Computed values

crystal  symmetry  system  functional  remark  result
Ga4Ge4Te3S  Pm, #6  -  HSE06+D3(BJ)  -  calculated electronic band gap 0.77 eV
Be4B  P4/nmm, #129  -  GGA-PBEsol  -  density of states within about 0.4 eV of the Fermi energy 0.089 states/eV per atom
Ni4RuSi10  R-3m, #166  germanium substitutional on silicon (site 4 of 5), x_Ge = 3.33%  r²SCAN  -  density of states within about 0.4 eV of the Fermi energy 0.238 states/eV per atom
CoTlB2O6  R-3, #148  nickel substitutional on cobalt, on 1 of 4 sublattice sites  r2SCAN+rVV10  doubtful: the cells may be in different spin or electronic states, so their differences needn't come from the stated change  total spin moment per cell 13 μ_B; largest single-site spin moment (m_max) 3.078 μ_B
Rb2Li2PbO4  C2/m  (010) surface, 5.1 Å film  LDA  doubtful: it includes the strain energy of another functional's geometry  surface energy σ 1.20 J m-2
AlFe4Hf5  P4/mmm, #123  -  PET-OMat-S (machine-learned potential)  -  minimum optical phonon frequency ω_min at the Γ point (imaginary modes negative) 41.75 1/cm
ZnPt5Ta4  P4/mmm, #123  palladium substitutional on platinum (site 1 of 3), x_Pd = 20%  r²SCAN  -  cell parameter a 2.821 angstrom; c lattice constant 19.79 angstrom; average distance from the dopant site to its 12 nearest neighbors 2.841 angstrom; ΔV/V (per-atom volumes) -0.059 %
(101) Al4PtGe surface  P4/mmm, #123  13.8 Å thick  r2SCAN+SOC  -  density of states within about 0.2 eV of the Fermi energy 0.171 states/eV per atom